Simulation summary

MACE-MPA-0 (machine-learned potential) predicts that NiCu2Al4 (R3m) has an enthalpy of formation of -0.05 eV per atom.
DFT-PBEsol gives trigonal VSiC₂ (P3m1) an enthalpy of formation of 0.03 eV per atom.
DFT-PBEsol predicts that Re2RuPtSi2 (Pmn21) has an enthalpy of formation of -0.28 eV per atom.
DFT-PBEsol gives wurtzite zinc monoselenide (P6₃mc) (remark: doubtful: it includes the strain energy of another functional's geometry) an enthalpy of formation of -0.57 eV per atom. When ZnSe (F-43m) is measured, the formation enthalpy is -163 kJ/mol (298 K).